First-principles data

PBE0-D3(BJ) on r2SCAN+rVV10 geometries predicts that the reaction Si-O + NH3 → Si-NH2 + H-O of one molecule with one Si-O bond in porous organosilicate glass (SiCOH) with a CH3:Si ratio of 2:3 (Si27C18O45H54 model) (one bond chosen as representative, 1.63 Å long, coordination 4 O at the attacked Si and 2 Si at the leaving O, angle at that O 137°) (remark: the same calculation in r2SCAN+rVV10 missed its lab check on reaction energies; the glass is a bond-switching model) has a net reaction energy E_rxn (reference: molecule in vacuum and empty glass matrix, negative values favorable) of 0.49 eV.